compound	symmetry	case	theory	remark	c-axis lattice thermal conductivity at room temperature [W/(m·K)]	experiment
wurtzite zinc telluride	P63mc	(0001) in-plane biaxial strain of -2.4%	PBEsol	doubtful	17.15	unstrained ZnTe (cubic, F-43m): thermal conductivity 0.18 W/(cm K) (300 K)